Computed values

β-gallium sesquioxide in C2/m, complex of an Al-for-Ga substitution and a Zn-for-Ga substitution (Al_{Ga}–Zn_{Ga}), charge +1, spin 1, on the Ga site with 4 O at a mean 1.84 Å and the Ga site with 6 O at a mean 2.00 Å, about C1 symmetry, nucleus: Zn with 4 O at 1.85 to 2.02 Å, part of the defect, 2.02 Å from the atom with the most spin / DD-PBE0 on HSE06 geometries (remark: the isotropic part lacks core polarization) / isotropic ⁶⁷Zn hyperfine coupling a: -12.2 MHz / axial ⁶⁷Zn hyperfine coupling b (A∥ = a + 2b): 0.61 MHz
wurtzite zinc oxide in P63mc, K on the Zn site, charge 0, spin 1/2, about Cs symmetry, nucleus: Zn with 4 O at 1.93 to 2.04 Å, 2.04 Å from the atom with the most spin, mean of 2 alike / PBEsol on HSE06 geometries (remark: another electronic state than HSE06's; the isotropic part lacks core polarization) / isotropic ⁶⁷Zn hyperfine coupling a: -9.42 MHz / axial ⁶⁷Zn hyperfine coupling b (A∥ = a + 2b): -1.22 MHz